First-principles data

Within DFT (PBEsol), TiGe [F-43m] is found to have a formation energy from the elements of 0.48 eV/atom. Within PET-OMAD-S (machine-learned potential), InAuSTe [R3m] is found to have a formation energy from the elements of -0.16 eV/atom. CdZnSn2O6 [R3] (R3 order with 54% unlike pairs) was studied in DFT (PBEsol), where its formation energy from the elements equals -1.49 eV/atom. Within vdW-DF-C09, In2Al2Ba3 [Immm] is found to have a formation energy from the elements of -0.39 eV/atom. Within r2SCAN meta-GGA, Nb8C5 [R-3m] is found to have a formation energy from the elements of -0.64 eV/atom. Within DFT (PBE), Ta5V5N12 [P321] (remark: doubtful: it includes the strain energy of another functional's geometry) is found to have a formation energy from the elements of -1.04 eV/atom. Within MACE-MPA-0 (machine-learned potential), AlGaAs2 [F-43m] is found to have a formation energy from the elements of -0.42 eV/atom. IrSrPb2O6 [Fm-3m] was studied in SevenNet-l3i5 (machine-learned potential), where its formation energy from the elements equals -1.17 eV/atom. Within rev-vdW-DF2, AlAuBi2Se5 [P3m1] is found to have a formation energy from the elements of -0.33 eV/atom. Within PET-OMat-S (machine-learned potential), Cd4S2SeTe [P4mm] (remark: doubtful: it includes the strain energy of another functional's geometry) is found to have a formation energy from the elements of -0.41 eV/atom. NbSnPb2O6 [P4/mmm] was studied in DFT (PBE), where its formation energy from the elements equals -1.58 eV/atom. Within r2SCAN+D3(BJ), Hg5S4Se [I-4m2] (remark: doubtful: it includes the strain energy of another functional's geometry) is found to have a formation energy from the elements of -0.23 eV/atom. SnReS4 [P-6m2] was studied in DFT-LDA (remark: doubtful: it includes the strain energy of another functional's geometry), where its formation energy from the elements equals -0.26 eV/atom. Sn3CdO4 [P4mm] was studied in DFT-LDA (remark: doubtful: it includes the strain energy of another functional's geometry), where its formation energy from the elements equals -1.32 eV/atom. Al3B5Sb8 [Pm] was studied in PBE+D3(BJ), where its formation energy from the elements equals 0.49 eV/atom. Hf2SiC [P4/mmm] was studied in PET-OMAD-S (machine-learned potential), where its formation energy from the elements equals -0.41 eV/atom.